Crystal, System, Theory, Mean bond length from Ge to F [Å], Mean bond length from Ge to hydroxide [Å], Number of hydrogen bonds donated to the outer waters, Number of hydrogen bonds accepted from the outer waters
aqueous [GeF(OH)2]⁻, "trigonal pyramidal, singlet", B3LYP-D4/C-PCM with 12 explicit outer waters, 1.955, 1.893, 2, 6